{"compound": "BiMnS2Cl (013) surface", "space_group": "Pnma, orthorhombic", "method": "DFT (r2SCAN)", "E_surf [J/m2]": 0.30}
{"compound": "Li6Au (001) surface", "space_group": "Cmcm, orthorhombic", "method": "DFT (r2SCAN)", "E_surf [J/m2]": 0.54}
{"compound": "LiCa2CuN2 (001) surface", "space_group": "P42/mnm, tetragonal", "method": "DFT (r2SCAN)", "E_surf [J/m2]": 1.34}
{"compound": "CuPt-ordered In0.5Ga0.5P (01-15) surface", "method": "DFT (r2SCAN)", "remark": "may be polar", "E_surf [J/m2]": 1.00}
{"compound": "Mo5Cr11 (011) surface", "space_group": "Pm, monoclinic", "method": "r²SCAN+rVV10", "E_surf [J/m2]": 3.00}
{"compound": "Ir3Si (001) surface", "space_group": "I4/mcm, tetragonal", "method": "DFT (r2SCAN)", "E_surf [J/m2]": 2.79}
{"compound": "LiMg3Pb2", "space_group": "Ibam", "system": "(011) surface", "method": "DFT (r2SCAN)", "E_surf [J/m2]": 0.54}
{"compound": "ottemannite Sn2S3", "space_group": "Pnma", "system": "(101) surface", "method": "r²SCAN+rVV10", "E_surf [J/m2]": 0.29}
{"compound": "ScNbPd2Sn2 (0001) surface", "space_group": "R3m, rhombohedral", "method": "DFT (r2SCAN)", "remark": "may be polar", "E_surf [J/m2]": 1.51}
{"compound": "HfZrTaW3", "space_group": "R3m", "system": "(11-23) surface", "method": "DFT (r2SCAN)", "E_surf [J/m2]": 2.93}
{"compound": "orthorhombic perovskite lanthanum indate (100) surface", "method": "DFT (r2SCAN)", "E_surf [J/m2]": 1.16}
{"compound": "YNi4Ge2", "space_group": "P42/mnm", "system": "(110) surface, no spin", "method": "DFT (r2SCAN)", "E_surf [J/m2]": 1.77}
{"compound": "Cu2In2SeS3 (001) surface", "space_group": "C2, monoclinic", "method": "r²SCAN+rVV10", "E_surf [J/m2]": 0.65}
{"compound": "KPtIn6 (201) surface", "space_group": "P4/mmm, tetragonal", "method": "DFT (r2SCAN)", "E_surf [J/m2]": 0.60}
{"compound": "Pb4Hf3TiO12", "space_group": "Pm", "system": "(021) surface", "method": "DFT (r2SCAN)", "E_surf [J/m2]": 1.01}
{"compound": "Nb4CoSi (100) surface", "space_group": "P4/mcc, tetragonal", "system": "no spin", "method": "DFT (r2SCAN)", "E_surf [J/m2]": 2.80}
{"compound": "DyCu4Zn2 (301) surface", "space_group": "I4/mmm, tetragonal", "method": "DFT (r2SCAN)", "E_surf [J/m2]": 1.52}
{"compound": "Y10In3Bi3", "space_group": "P-62m", "system": "(11-22) surface", "method": "DFT-PBEsol", "E_surf [J/m2]": 1.10}
{"compound": "Rb2HgAsI6 (100) surface", "space_group": "Fm-3m, cubic", "method": "r²SCAN+rVV10", "E_surf [J/m2]": 0.19}
{"compound": "ZrTa5C6", "space_group": "C2/m", "system": "(10-1) surface", "method": "DFT (r2SCAN)", "E_surf [J/m2]": 1.73}
{"compound": "Bi6O8S", "space_group": "R-3", "system": "(0001) surface", "method": "DFT (r2SCAN)", "E_surf [J/m2]": 0.23}
{"compound": "beta-bismuth oxide (100) surface", "method": "DFT (r2SCAN)", "E_surf [J/m2]": 0.39}
{"compound": "Li4Ba3As4 (110) surface", "space_group": "Immm, orthorhombic", "method": "r²SCAN+rVV10", "remark": "may be polar", "E_surf [J/m2]": 0.94}
{"compound": "Sc2WC2", "space_group": "C2/c", "system": "(131) surface", "method": "DFT (r2SCAN)", "E_surf [J/m2]": 1.68}